| Crystal | Symmetry | System | Method | Remark | Result |
|---|---|---|---|---|---|
| Ba5ZnCd5 | #38 | -1% biaxial strain in the (001) plane | PBEsol | - | density of states N(E) averaged over approximately EF ± 0.4 eV 0.874 states/eV per atom; E_strained − E_unstrained 0.944 meV per atom; average in-plane stress (σxx + σyy)/2 (tensile > 0) -0.430 GPa |
| HfVSe3Te | #6 | on the lattice of HfTaSe3Te | rVV10 | - | density of states N(E) averaged over approximately EF ± 0.4 eV 0.556 states/eV per atom; spin polarization around the Fermi energy 67.54 %; maximum spin magnetic moment on a single atom 1.391 μ_B |
| Y3Sc3AsTe5 | #8 | - | v2-sregTM | - | density of states N(E) averaged over approximately EF ± 0.4 eV 0.516 states/eV per atom |
| Mn5FeC2 | #31 | at 6 GPa | r2SCAN | - | density of states N(E) averaged over approximately EF ± 0.4 eV 1.092 states/eV per atom |
| In2SnGeTe4 | #1 | - | PBEsol | - | density of states N(E) averaged over approximately EF ± 0.4 eV 0.410 states/eV per atom; total energy with respect to the P2/m-ordered phase -1.696 meV per atom |
| TaWNb2Si4P4 | #107 | - | SG4 | - | density of states N(E) averaged over approximately EF ± 0.4 eV 0.238 states/eV per atom |
| Mn2Cu9Sb | #123 | at 4.5 GPa | PBEsol+SOC | - | density of states N(E) averaged over approximately EF ± 0.4 eV 0.543 states/eV per atom; maximum spin magnetic moment on a single atom 3.589 μ_B; maximum absolute local orbital moment 0.012 μ_B |
| Ba2CuFeO3S | #129 | -3.6% biaxial strain in the (100) plane | LAK | - | density of states N(E) averaged over approximately EF ± 0.4 eV 0.092 states/eV per atom; spin polarization around the Fermi energy -32.68 %; maximum spin magnetic moment on a single atom 4.059 μ_B |
| VSn2S4Se2 | #8 | no spin | r2SCAN+D3(BJ) | - | density of states N(E) averaged over approximately EF ± 0.4 eV 0.400 states/eV per atom; energy difference E − EFM (reference initialized as FM) 287.5 meV per V atom |
| TaWSSe3 | #164 | at 2 GPa | SCAN+rVV10 | - | density of states N(E) averaged over approximately EF ± 0.4 eV 0.317 states/eV per atom |
| Mg2Ru3O8 | C2/m | - | LDA | - | density of states N(E) averaged over approximately EF ± 0.4 eV 0.765 states/eV per atom; spin polarization around the Fermi energy -4.10 %; maximum spin magnetic moment on a single atom 0.220 μ_B |
| VO2 | #205 | - | TPSS | - | density of states N(E) averaged over approximately EF ± 0.4 eV 0.658 states/eV per atom; spin polarization around the Fermi energy 99.62 %; maximum spin magnetic moment on a single atom 1.129 μ_B |
| Sr2AgBi | P4/mmm | P4/mmm order with 33% unlike pairs | PBEsol | - | density of states N(E) averaged over approximately EF ± 0.4 eV 0.460 states/eV per atom; total energy with respect to the Fm-3m-ordered phase 99.26 meV per atom |
| SnPt3Te8 | P-3m1 | - | rev-vdW-DF2 | - | density of states N(E) averaged over approximately EF ± 0.4 eV 0.412 states/eV per atom |
| InGa6As5Bi2 | #44 | +2.25% biaxial strain in the (001) plane, other dimensions held | r2SCAN | - | density of states N(E) averaged over approximately EF ± 0.4 eV 0.067 states/eV per atom; E_strained − E_unstrained 10.05 meV per atom; average in-plane stress (σxx + σyy)/2 (tensile > 0) 2.731 GPa |
| PdAg2Cu3Sn6 | #156 | +2% uniaxial strain along [0001] | HSE06 | - | density of states N(E) averaged over approximately EF ± 0.4 eV 0.303 states/eV per atom |
| Hf3ScGe4Sb4 | #25 | - | SOGGA | - | density of states N(E) averaged over approximately EF ± 0.4 eV 0.420 states/eV per atom |
| Cu6MgGe | Amm2 | - | LDA | - | density of states N(E) averaged over approximately EF ± 0.4 eV 0.288 states/eV per atom |
| ZrNiGe | Pnma | +2% uniaxial strain along [100] | r2SCAN | - | density of states N(E) averaged over approximately EF ± 0.4 eV 0.421 states/eV per atom; E_strained − E_unstrained 3.943 meV per atom; σ (uniaxial, tension positive) 4.095 GPa |
| anticotunnite Mg2Ge | - | -1.6% biaxial strain in the (001) plane | TASK | - | density of states N(E) averaged over approximately EF ± 0.4 eV 0.063 states/eV per atom |
| ScTi2VO6 | #146 | R3 order with 100% unlike pairs | r2SCAN | - | density of states N(E) averaged over approximately EF ± 0.4 eV 0.463 states/eV per atom; spin polarization around the Fermi energy 64.18 %; maximum spin magnetic moment on a single atom 2.336 μ_B |
| Fe2CoNiGe8 | #71 | +1.6% biaxial strain in the (010) plane | LDA | - | density of states N(E) averaged over approximately EF ± 0.4 eV 0.431 states/eV per atom; spin polarization around the Fermi energy 14.39 %; maximum spin magnetic moment on a single atom 0.567 μ_B |
| ZrNbAg12Sb2 | #139 | on the lattice of ZrNbPd12Sb2 | PBEsol | - | density of states N(E) averaged over approximately EF ± 0.4 eV 0.622 states/eV per atom; isotropic shear modulus μ (Hill approximation) 41.78 GPa; VRH Young's modulus 118.2 GPa; C11 251.2 GPa; C12 223.7 GPa; C13 213.2 GPa |
| Hf3TiTa4Si4 | #38 | -3% uniaxial strain along [010] | LDA | - | density of states N(E) averaged over approximately EF ± 0.4 eV 0.498 states/eV per atom |
| Ge7Si2C3 | #156 | - | OFR2 | - | density of states N(E) averaged over approximately EF ± 0.4 eV 0.159 states/eV per atom |
| Zr2FeIn3 | #194 | - | LDA | not the ground state | density of states N(E) averaged over approximately EF ± 0.4 eV 1.095 states/eV per atom; spin polarization around the Fermi energy -16.22 % |
| Pd5S5O3 | Cm | - | LDA | - | density of states N(E) averaged over approximately EF ± 0.4 eV 0.480 states/eV per atom |
| Pd10Au2SeS | I4/mmm | -1% uniaxial strain along [001] | mTASK | - | density of states N(E) averaged over approximately EF ± 0.4 eV 0.568 states/eV per atom |
| La4IrO7 | #12 | at 8 GPa | r2SCAN | - | density of states N(E) averaged over approximately EF ± 0.4 eV 0.203 states/eV per atom |
| Hf2NiCu3AlGa | #156 | +2.25% biaxial strain in the (0001) plane | r2SCAN | - | density of states N(E) averaged over approximately EF ± 0.4 eV 0.388 states/eV per atom; average in-plane stress (σxx + σyy)/2 (tensile > 0) 6.546 GPa |
| Sc2Cu2S5 | P42/m | - | HSEsol | - | density of states N(E) averaged over approximately EF ± 0.4 eV 0.225 states/eV per atom |
| Sr8Ir4CoCu3 | #160 | - | PBEsol | - | density of states N(E) averaged over approximately EF ± 0.4 eV 0.692 states/eV per atom; spin polarization around the Fermi energy -19.05 %; maximum spin magnetic moment on a single atom 1.250 μ_B |